First-principles data

| crystal | space group | method | total magnetic moment per atom [μB per atom] |
|---|---|---|---|
| Br1 Cs1 O6 Sb4 | No. 191 | r2SCAN+rVV10 | 0.00 |
| Cl6 Li2 V1 | No. 162 | DFT (r2SCAN) | 0.11 |
| Cl2 Ga2 Hf1 S4 | No. 164 | r2SCAN+rVV10 | 0.00 |
| Ba1 F6 | No. 141 | r2SCAN+rVV10 | 0.00 |
| Ag1 As2 Li5 | No. 156 | hybrid DFT (HSE06) | 0.00 |
| Se3 Zr1 | No. 11 | HSE06+D3 | 0.00 |
| Au1 Ba1 Pb3 | No. 65 | DFT (r2SCAN) | 0.00 |
| Ni1 Ru1 Sc2 Te2 | No. 122 | r2SCAN+rVV10 | 0.00 |
| Li2Pt2B | P4/mbm | DFT (r2SCAN) | 0.00 |
| H2 Li2 Pt1 | No. 139 | r2SCAN+D4 | 0.00 |
| ScTiB2C | R3m | DFT (r2SCAN) | 0.00 |
| Cl6 Nb1 O1 Zn2 | No. 12 | r2SCAN+rVV10 | 0.00 |
| Ca2MgNi3N3 | P42/mmc | DFT-PBEsol | 0.00 |
| Bi1 I2 S2 Sb1 | No. 31 | DFT (r2SCAN) | 0.00 |
| Ge2 Ta1 | No. 62 | r2SCAN+rVV10 | 0.00 |
| Th1 Zn2 | No. 194 | DFT (r2SCAN) | 0.00 |
| NaAlS2 | Cc | r2SCAN+rVV10 | 0.00 |
| Bi1 La3 N1 | No. 221 | DFT (r2SCAN) | 0.00 |
| B1 Pt4 | No. 51 | DFT (r2SCAN) | 0.00 |
| Co2 Si1 Zn1 | No. 225 | DFT (r2SCAN) | 0.00 |
| Hf2 N3 Na1 | No. 139 | hybrid DFT (HSE06) | 0.00 |
| Li3BiH | Immm | optB86b-vdW | 0.00 |
| IrAl4Si | I4/mcm | DFT (r2SCAN) | 0.00 |
| B2 Li2 O10 Si3 | No. 5 | PBE0 | 0.00 |